We ran AM05 on BaCdSnO4 (Pmc21) and found that its average electronic part of the relative permittivity is 4.396 and its n_avg (long-wavelength limit, mean over directions) is 2.097.

When BaLi2Te2 (I4/mmm) is calculated with PBEsol (remark: doubtful), the average electronic part of the relative permittivity is 6.945, the orientation-averaged phonon thermal conductivity at 300 K is 1.896 W/(m K), the in-plane (⊥ c) lattice thermal conductivity at 300 K is 2.107 W/(m K), the c-axis phonon thermal conductivity κ_ph at T = 300 K is 1.475 W/(m K), the direction-averaged lattice contribution to the thermal conductivity at 300 K with every element isotopically pure is 2.003 W/(m K) and the n_avg (long-wavelength limit, mean over directions) is 2.635.

When Rb2YScS4 (P2/m) is calculated with PBEsol, the average electronic part of the relative permittivity is 5.429 and the n_avg (long-wavelength limit, mean over directions) is 2.330.

When Ca2SF2 (I4/mmm) is calculated with r2SCAN+D4, the average electronic part of the relative permittivity is 3.613, the n_avg (long-wavelength limit, mean over directions) is 1.901 and the birefringence Δn (n_e − n_o) is -0.156.

When CuHg2ScSe4 (I-4) is calculated with PBEsol (remark: doubtful), the average electronic part of the relative permittivity is 10.96 and the n_avg (long-wavelength limit, mean over directions) is 3.311.

We ran PBEsol on Zn2SnGeP4 (I-4) (+1.2% [100]/[001] shear strain) (remark: doubtful) and found that its average electronic part of the relative permittivity is 12.42 and its n_avg (long-wavelength limit, mean over directions) is 3.525.

When Sr3Al2As3P (C2) is calculated with PBEsol (remark: doubtful), the average electronic part of the relative permittivity is 9.330 and the n_avg (long-wavelength limit, mean over directions) is 3.054.

We ran PBEsol on lanthanum indate (R-3c) and found that its average electronic part of the relative permittivity is 4.914, its n_avg (long-wavelength limit, mean over directions) is 2.217 and its birefringence Δn (n_e − n_o) is -0.126.

We ran PBEsol on YScCO (P63mc) (remark: doubtful) and found that its average electronic part of the relative permittivity is 8.909 and its n_avg (long-wavelength limit, mean over directions) is 2.985.

We ran r2SCAN+D3(BJ) on Ag3NbSeTe3 (R3m) (in the K3NbSeTe3 lattice) (remark: doubtful) and found that its average electronic part of the relative permittivity is 6.824 and its n_avg (long-wavelength limit, mean over directions) is 2.612.

We ran r2SCAN+D3(BJ) on BeCd2ZnSe4 (R3m) (in the BeCd2ZnS4 lattice) and found that its average electronic part of the relative permittivity is 6.336 and its n_avg (long-wavelength limit, mean over directions) is 2.517.

When SrMgCdAs2O8 (R3) is calculated with r2SCAN, the average electronic part of the relative permittivity is 3.298, the n_avg (long-wavelength limit, mean over directions) is 1.816 and the birefringence Δn (n_e − n_o) is -0.022.

We ran r2SCAN on BeNaAgSiSe4 (I-4) and found that its average electronic part of the relative permittivity is 5.894, its n_avg (long-wavelength limit, mean over directions) is 2.428 and its birefringence Δn (n_e − n_o) is -0.126.

When KNaO6At2 (R3) is calculated with PBEsol (remark: doubtful), the average electronic part of the relative permittivity is 6.758, the n_avg (long-wavelength limit, mean over directions) is 2.599 and the birefringence Δn (n_e − n_o) is -0.092.

When NaCd2InSe3S (Cm) is calculated with PBEsol (remark: doubtful), the average electronic part of the relative permittivity is 6.339 and the n_avg (long-wavelength limit, mean over directions) is 2.518.

We ran r2SCAN on BaCaMo2O8 (I-4) and found that its average electronic part of the relative permittivity is 3.543, its n_avg (long-wavelength limit, mean over directions) is 1.882 and its birefringence Δn (n_e − n_o) is -0.006.

When BaCu2GeS3Se (P1) is calculated with PBEsol (remark: doubtful), the average electronic part of the relative permittivity is 8.188 and the n_avg (long-wavelength limit, mean over directions) is 2.861.

We ran r2SCAN+D4 on Ga2AlBP4 (Amm2) (remark: doubtful) and found that its average electronic part of the relative permittivity is 9.250 and its n_avg (long-wavelength limit, mean over directions) is 3.041.

We ran PBEsol on Cs4MoWO4S4 (C2) and found that its average electronic part of the relative permittivity is 3.394 and its n_avg (long-wavelength limit, mean over directions) is 1.842.

When Cd4ZnTe5 (I-4m2) is calculated with PBEsol (remark: doubtful), the average electronic part of the relative permittivity is 9.085 and the n_avg (long-wavelength limit, mean over directions) is 3.014.

When Cs2KRbAu4Se4 (Imm2) (uniaxially strained by +2% along [100], zero transverse strain) is calculated with PBEsol, the average electronic part of the relative permittivity is 4.786 and the n_avg (long-wavelength limit, mean over directions) is 2.188.

When SnHg2TeSSe (P21) (at 1 GPa) is calculated with PBEsol (remark: doubtful), the average electronic part of the relative permittivity is 16.84 and the n_avg (long-wavelength limit, mean over directions) is 4.103.

When B3As2Sb (Imm2) ((010) plane strained biaxially by +2.4%) is calculated with PBEsol (remark: doubtful), the average electronic part of the relative permittivity is 10.86, the orientation-averaged phonon thermal conductivity at 300 K is 221.6 W/(m K), the direction-averaged lattice contribution to the thermal conductivity at 300 K with every element isotopically pure is 267.9 W/(m K) and the n_avg (long-wavelength limit, mean over directions) is 3.296.

When Rb2ThAu2Se4 (C2/m) (on the lattice of Rb2ThAu2Te4) is calculated with PBEsol (remark: doubtful), the average electronic part of the relative permittivity is 5.988 and the n_avg (long-wavelength limit, mean over directions) is 2.447.